First-principles data

compound, system, theory, remark, isotropic hf interaction constant a of ⁶⁹Ga [MHz], Ga-69 dipolar hyperfine constant A_dip (A∥ = A_iso + 2A_dip) [MHz]
GaN, "Ag atom occupying a Ga lattice site (AgGa), charge 0, spin 1, about Cs symmetry, nucleus: Ga with 4 N at 1.94 to 1.95 Å, 1.94 Å from the atom with the most spin, mean of 2 alike, the lower in axial coupling's size of 2 such", hybrid DFT (HSE06), the isotropic part lacks core polarization, -31.1, -0.42